Computed values

Task: estimate the r2SCAN+rVV10 result for IrSeBr (space group Pmn21, #31).
Answer: energy of formation -0.17 eV per atom

Task: estimate the DFT-PBE result for CaIr2B (space group P6222, #180).
Answer: energy of formation -0.33 eV per atom

Task: estimate the r2SCAN+rVV10 result for Bi2Th3O7Te2 (space group P-3m1, #164).
Answer: energy of formation -2.91 eV per atom

Q: What does r2SCAN+D4 give for La2GeI2 (space group P-3m1, #164)?
A: The energy of formation is -1.50 eV per atom.

Q: What does r2SCAN+rVV10 give for ArNiF4 (space group P21/c, #14) (spin-restricted)?
A: The energy of formation is -1.29 eV per atom.

Task: estimate the DFT-PBE result for Rh3Sn (space group Pmmn, #59).
Answer: energy of formation -0.22 eV per atom

Task: estimate the r2SCAN+U result for NaMn4O8 (space group P42/m, #84).
Answer: energy of formation -1.93 eV per atom

Task: estimate the DFT-r2SCAN result for LaCdZn3 (space group Cmcm).
Answer: energy of formation -0.35 eV per atom